First-principles data

At the r²SCAN+rVV10 level, a surface Ti atom (bonded to 6 N; 1.1 Å below the surface's top heavy atom; one of 12 alike) of (111) face of TiN with NH filling all positions of the missing next nitrogen layer (remark: an idealized termination) shows a min. Ti-N bond distance of 2.03 angstrom and a Ti-N bond length (max) of 2.12 angstrom.